Simulation summary

1. amorphous InGaZnO4 (cooled at 3 K/ps), Ga atom (with a share of the trapped electrons; neighbours O at 1.82, 1.84 and 1.86 Å; nearest metal Ga at 2.37 Å; 1.73 Å from the defect) at an O vacancy (charge 0; the missing O was bonded to 3 Ga; nearest metals Ga at 1.7 Å, Ga at 1.9 Å, Ga at 2.4 Å, Ga at 2.8 Å and Zn at 3.3 Å): r2SCAN ΔSCF (remark: not checked against measurements; a learned potential made the glass) core-level Ga 2p binding-energy shift (relative to its element's mean in the defect-free film) -0.52 eV
2. the reaction COH* → CO* + H* on Mo(111): rev-vdW-DF2 (remark: not checked against measurements) reaction energy (each species adsorbed separately) -0.92 eV
3. gaseous Hacnac, name: 4-methylamino-3-penten-2-one: ωB97X-D3(BJ) N-H bond length 1.021 Å, C-O bond length 1.243 Å
4. a single Pt adatom on monolayer MoS2: transition-state theory on HSE06//r2SCAN+rVV10 with r2SCAN+rVV10's prefactor (remark: the same calculation in r2SCAN+rVV10 missed its lab check on barriers) rate per path of hopping in the easiest direction (25 °C) 77 s⁻¹, rate per path of hopping in the easiest direction (100 °C) 11000 s⁻¹, rate per path of hopping in the easiest direction (250 °C) 3e+06 s⁻¹, rate per path of hopping in the easiest direction (400 °C) 6.9e+07 s⁻¹
5. monoclinic ZrO2, vacant oxygen site next to interstitial hydrogen (Va(O)–H(i)), charge -2, spin 1/2, on the O site with 4 Zr at a mean 2.21 Å, about C1 symmetry, nucleus: Zr with 1 H at 2.07 Å and 6 O at 2.07 to 2.31 Å, 3.27 Å from the atom with the most spin: PBEsol on HSE06 geometries net spin on the atom (in its Voronoi cell) 0.100 electrons
6. amorphous HfO2 with 6.7 OH per nm², reaction Ru(tmm)(CO)3 → Ru(tmm)(CO)2* + CO (Ru(tmm)(CO)3 = tricarbonyl(trimethylenemethane)ruthenium) at a full inhibitor layer of butylphosphonic acid (bound by BuPO3H2 + OH* → PC4H10O3* + H2O; 3.3 per nm²), less one molecule per cell,, 1.19 nm² cell: ωB97M-V//r2SCAN+rVV10 (remark: not checked against measurements; an unconfirmed saddle; one patch of a glass that a learned potential made) transition-state energy (relative to the separated reactants) 1.23 eV, activation barrier (from the adsorbed state) 2.00 eV, shift of the transition-state energy by the inhibitor (inhibited less uninhibited surface, each at its best site) 0.52 eV
7. polar orthorhombic (Pca21) ZrO2 with Be on 3.12% of the cation sites and compensating vacancies on 1.56% of the O sites, stress-free, one quasi-random Zr31BeO63 cell: LDA (remark: not checked against measurements) lattice constant a 5.208 Å, lattice constant b 5.034 Å, lattice constant c 5.025 Å
8. Si–Si bond oxidation in Si(OH)F2-SiH3 (Si cluster model) by aqueous HO2⁻, 3 additional explicit water molecules, 1 M etchant, stepwise oxidation: ωB97M-V/SMD//B3LYP-D4 (remark: this method missed its lab check) gas-phase electronic part of the Gibbs energy barrier at 25 °C 34.2 kJ/mol, continuum solvation part of the Gibbs energy barrier at 25 °C 11.0 kJ/mol, zero-point part of the Gibbs energy barrier at 25 °C -14.5 kJ/mol, thermal enthalpy part of the Gibbs energy barrier at 25 °C -2.7 kJ/mol, entropic (-TΔS) part of the Gibbs energy barrier at 25 °C 6.9 kJ/mol
9. diamond-cubic Ge in Fd-3m, Sn on Ge's site, in its lowest form at each charge: r2SCAN isotropic principal value of the elastic dipole (positive if it expands the crystal) (charge 0) 4.9 eV
10. free pair of neutral chromium and gallium atoms, lowest state identified, atoms colliding head-on, vs. initial relative kinetic energy: scalar-relativistic MP2 (remark: not checked against measurements) distance of closest approach (at 1 eV) 1.961 Å, distance of closest approach (at 3 eV) 1.799 Å, distance of closest approach (at 10 eV) 1.535 Å, distance of closest approach (at 100 eV) 0.986 Å, distance of closest approach (at 300 eV) 0.749 Å, distance of closest approach (at 1000 eV) 0.530 Å
11. gas-phase reaction CuCl(SMe2) → CuCl + Me2S: CCSD(T)//PBE0-D3(BJ) bond dissociation enthalpy at 298 K 183.3 kJ/mol
12. gaseous SeMeCl, name: chloro(methyl)selenium: binary-encounter-Bethe (BEB) theory on Hartree-Fock orbitals with an ωB97M-V threshold (remark: not checked against measurements) total electron-impact ionization cross section at 70 eV 10.2 Å², total electron-impact ionization cross section at 100 eV 9.69 Å², total electron-impact ionization cross section at 200 eV 7.38 Å², total electron-impact ionization cross section at 500 eV 4.18 Å², total electron-impact ionization cross section at 1000 eV 2.50 Å²
13. gaseous TaCl5(PH3), name: pentachloro(phosphine)tantalum: ωB97M-V//ωB97X-D3(BJ) (remark: DFT may falsely share the charge between the ion's pieces) change in the cation's energy on relaxing from the neutral's geometry (the cation is in loosely held pieces) -1.10 eV
14. α-quartz GeO2 in P3121, Hf on Ge's site, in its lowest form at each charge: r2SCAN (remark: not checked against measurements) lowest principal value of the elastic dipole (positive if it expands the crystal) (charge 0) 1.8 eV, middle principal value of the elastic dipole (positive if it expands the crystal) (charge 0) 4.1 eV, highest principal value of the elastic dipole (positive if it expands the crystal) (charge 0) 6.9 eV
15. 2H-MoSe2 in P63/mmc, hexagonal, titanium substituting for molybdenum (Ti(Mo)): r2SCAN+rVV10 with HSE06 band edges (remark: this method missed its lab check) lowest stable charge -2 e
16. α-cristobalite SiO2(101) with a surface F concentration of 4.9 × 10¹⁴ atoms/cm², etch step (*O)SiF3 + HF(g) + HF(g) → *OH + HF(g) + SiF4(g) (HF breaking the last Si-O back bond, with a second HF as the proton's relay; once the site has reacted with 2 HF), in-plane cell area of 1.63 nm²: RPBE//r2SCAN+rVV10 (remark: r2SCAN+rVV10 missed its lab check on barriers; a lower adsorbed state, with the proton already passed, may exist) activation barrier (from the adsorbed state) 1.53 eV